First-principles data

Task: estimate the HSE06 result for Fr3Lu(PO4)2 (space group P-3m1).
Answer: computed E_gap 6.08 eV

Task: estimate the r²SCAN result for LiCuNpS3 (space group Cmcm).
Answer: E(VB) − E(VB−1) in the spin channel of the valence-band maximum 0.00 eV

Q: What does r2SCAN+U give for Li2NiRh2O6 (space group C2/m)?
A: The dNN(Ni–O) is 1.94 Å, the dNN(Rh–O) is 1.97 Å and the dNN(Li–O) is 2.13 Å.

Task: estimate the r²SCAN result for Li2LaInO4 (space group I-42m).
Answer: formation enthalpy -2.45 eV atom⁻¹

Q: What does r²SCAN give for MnAlCr2Se6 (space group R3)?
A: The formation enthalpy is -0.80 eV atom⁻¹.

Q: What does HSE06 give for RbGd3F10 (space group P63mc)?
A: The computed lowest direct bandgap is 9.20 eV.

Task: estimate the r²SCAN result for Mg2FeCuGa4 (space group Amm2).
Answer: B0 83 GPa

Task: estimate the r²SCAN result for Rh4CuGa3 (space group Pmmm).
Answer: cell volume per atom 13.3 Å³/atom

Task: estimate the r2SCAN+rVV10 result for La4ScTe7 (space group Cm).
Answer: ρ × λ (worst axis) 450 ×10⁻¹⁶ Ω m²

Q: What does r²SCAN give for Na2TlInF6 (space group R3)?
A: The effective mass of electrons is 0.83 m_0.

Q: What does r2SCAN+rVV10 give for C14H32MgN10O16 (space group P-1)?
A: The Vzz at the Mg nucleus is -0.43 ×10²¹ V/m², the EFG asymmetry parameter η at the Mg site is 0.87, the magnitude of the Mg quadrupole coupling constant is 2.09 MHz and the highest zero-field quadrupole resonance frequency of the Mg nuclei is 0.565 MHz.

Q: What does r²SCAN give for YNiRuB2 (space group I-4m2)?
A: The cell volume per atom is 12.9 Å³/atom.

Task: estimate the r2SCAN+rVV10 result for CsAgPb2Cl6 (space group P1).
Answer: formation enthalpy -1.43 eV atom⁻¹

Q: What does r²SCAN give for ZnZr4N3 (space group P63/mmc)?
A: The interband imaginary permittivity ε″ at 0.5 eV is 58, the interband imaginary permittivity ε″ at 0.75 eV is 58, the interband imaginary permittivity ε″ at 1 eV is 56, the interband imaginary permittivity ε″ at 1.25 eV is 39, the interband imaginary permittivity ε″ at 1.5 eV is 25 and the interband imaginary permittivity ε″ at 2 eV is 18.

Q: What does r²SCAN give for AgIn (space group P-6m2)?
A: The cell volume per atom is 20.6 Å³/atom.

Q: What does r²SCAN give for Ti2Pt8Ge (space group Immm)?
A: The volume-specific absorption cross-section σ_abs/V of a small sphere in H₂O (400–700 nm) is 8.3 μm²/μm³ and the volume-specific absorption cross-section σ_abs/V of a small sphere in H₂O (700–1350 nm) is 2.8 μm²/μm³.

Task: estimate the r²SCAN result for Y2Cu3AuGe4 (space group P-4m2).
Answer: formation enthalpy -0.50 eV atom⁻¹

Q: What does r2SCAN+U give for Na2VO(P2O7) (space group P4bm)?
A: The ∂Eg/∂p is 1.3 meV/GPa, the computed band gap volume deformation potential is -0.06 eV, the computed aV (lowest direct gap) is -0.06 eV, the fractional change in magnetic moment per fractional change in volume is 0.15 and the bulk modulus B is 49.6 GPa.

Task: estimate the r²SCAN result for Pd3Zn (space group I4/mmm).
Answer: unscreened free-carrier plasma energy ħω_p 4.43 eV, minimum unscreened plasma energy over polarizations 3.95 eV, −ε′/ε″ (633 nm) 0.28, absorptance averaged over the solar spectrum in the opaque limit 37 %, T_vis of a 10 nm film 21 % and spectral extent of optical hyperbolicity 0.00 eV

Q: What does r2SCAN+rVV10 give for YAgTeS (space group P21)?
A: The m*h,b is 0.33 m_0, the mh at 4° to the (100) plane normal is 0.54 m_0 and the hole effective mass at 4 degrees from the crystallographic c direction is 0.88 m_0.

Task: estimate the r²SCAN result for Y4Ag3 (space group I4/mmm).
Answer: formation enthalpy -0.21 eV atom⁻¹

Task: estimate the r2SCAN+U result for NiMn5(PO4)6 (space group R3).
Answer: magnetic moment 0.31 Bohr magnetons per atom

Task: estimate the r²SCAN result for Nb2FePd (space group P4/mmm).
Answer: position of the reflectivity dip 410 nm and reflectance R(λ_dip) 53 %

Q: What does r2SCAN + SOC give for C7H5KOS (space group C2/c)?
A: The valence-band spin splitting is 0.00 meV, the spin-splitting parameter α of the valence band is 0.00 eV Å, the magnitude of the conduction-band spin splitting is 0.00 meV and the coefficient α of the linear-in-k spin splitting in the conduction band is 0.00 eV Å.